DFT results

compound	space group	case	functional	remark	result
TaNbO4	P-421m	+0.75% shear strain between [001] and [100]	MACE-MPA-0 (machine-learned potential)	-	energy difference ΔE with respect to the unstrained lattice 0.149 meV atom⁻¹; shearing stress (τ) 0.519 GPa
ZrNb5CN5	P4mm	+1.6% uniaxial strain along [001], other dimensions held	DFT (PBEsol)	doubtful	energy difference ΔE with respect to the unstrained lattice 4.720 meV atom⁻¹